Simulation summary

| formula | symmetry | method | configurational energy (P-42m ordering taken as zero) [meV atom⁻¹] |
|---|---|---|---|
| LiAg2TaSe4 | P222, #16 | SevenNet-0 (machine-learned potential) | 69.44 |